[r²SCAN] YNi2B2C (#139): volume = 10.7 Å³/atom
[r2SCAN+rVV10] Ag2HgSnSe2S2 (Fmm2): volume = 25.9 Å³/atom